We ran LAK on r2SCAN geometries on an O atom (bonded to 1 In and 2 Ga; 3.33 Å from the defect) at an O vacancy with one H 3.9 Å away (charge -1; as H on metal; the missing O was bonded to 2 Ga and 1 Zn; the metals nearest to the vacant site are Ga at 1.3 Å, Ga at 2.1 Å, In at 2.1 Å, Ga at 3.3 Å and Ga at 3.4 Å) in amorphous In-Ga-Zn oxide (In:Ga:Zn = 1:2:1) (remark: such values missed their lab check; a learned potential made the glass; metals trap two of the electrons, and in HSE06 such forms are almost never as stable as charge +1) and found that its quadrupole coupling C_Q of ¹⁷O is 4.28 MHz.
We ran r2SCAN+rVV10 on the reaction P=O + HCl → P(Cl)-OH of one molecule with one P=O bond in BPSG with an atomic ratio B:P:Si = 3:2:14 (modeled as Si28B6P4O75) (at one 1.45 Å bond picked for a low transition state, with the attacked P bonded to 4 O, and the double bond's O to 1 P, with the molecule beside it, before it reacts) (remark: the glass is a bond-switching model) and found that its distance from the attacked P to the double bond's O is 1.47 Å, its distance from the attacked P to the molecule's Cl is 3.61 Å, its distance from the molecule's Cl to the transferred H is 1.34 Å and its distance from the double bond's O to the transferred H is 1.60 Å.
We ran r2SCAN on r2SCAN+rVV10 geometries on intact adsorbed Hf(NEt2)4 on amorphous Al2O3 with 7.2 OH per nm² (coverage 0.45 per nm²) (remark: one small patch, and a learned potential made the glass; the surface is metastable, as it has a lower form; at best metastable, as a reacted form is lower) and found that its shift of the vacuum level by the adsorbate (relative to the adsorbate-free surface) is 0.24 eV.
When one NO molecule in low-density SiO2 glass (bottleneck geometry for a single cell: centre to nearest atom of the empty glass 3.44 Å, shortest guest–glass separation O···O 3.07 Å) is calculated with PBE0-D3(BJ) on r2SCAN+rVV10 geometries (remark: not checked against measurements; the glass is a bond-switching model; the search can miss sites where the gas takes an electron or reacts; what the saddle joins is unconfirmed; the top is approximate, as no saddle converged), the barrier to permeation (highest point of the easiest path through the glass, relative to the free gas) is -0.18 eV and the barrier to diffusion (highest point of the easiest path through the glass, relative to the lowest site) is 0.12 eV.
When the reaction Ti(CH3)2Cp2* → Ti(CH2)(CH3)Cp2* + H* on Si/Ti-terminated C54-TiSi2(131) (axes a < b < c) is calculated with harmonic transition-state theory on RPBE//rev-vdW-DF2 (remark: an adsorbate's ring lies on the surface, and has nearly left its metal; the barrier may be too low, as DFT didn't follow the whole path), the log10 of the backward rate constant in s⁻¹ (300 °C, per site at unit coverages) is 13.1.
When polar orthorhombic (Pca21) ZrO2 with Nd on 6.25% of the cation sites and compensating vacancies on 1.56% of the O sites (clamped to the polar phase's (111) plane at +2% biaxial strain, in its own lowest orientation, one quasi-random Zr30Nd2O63 cell) is calculated with HSE06 on r2SCAN+rVV10 geometries (remark: not checked against measurements), the energy relative to the polar Pca21 film is 0.0 meV per formula unit.
When K on Ga's site in β-Ga2O3 (C2/m) (charge +2, spin 2, on the Ga site with 4 O at a mean 1.84 Å, about C1 symmetry, nucleus: O with 3 Ga at 1.86 to 2.01 Å, 5.29 Å from the atom with the most spin) is calculated with HSE06 (remark: a lower, rearranged state exists; the ground state is unsure), the net p spin on the atom (in its PAW sphere) is 0.312 electrons.
We ran ωB97M-V//r2SCAN+rVV10 on the reaction Zr(CF3COO)3* + F* → Zr vacancy + ZrF(CF3COO)3(g) at a top Zr atom (originally bonded to 6 F; already out on the surface, 6.4 Å from its lattice site) on fluorinated (-111) surface of monoclinic ZrO2 with 18.0 F atoms per nm² (rebuilt surface, 1.33 nm² simulation cell) (remark: not checked against measurements; includes a rearrangement of the surface; the surface has many rebuilt forms, and lower ones may exist; the surface is metastable, as it has a lower form) and found that its desorption energy of the etch product is 4.21 eV.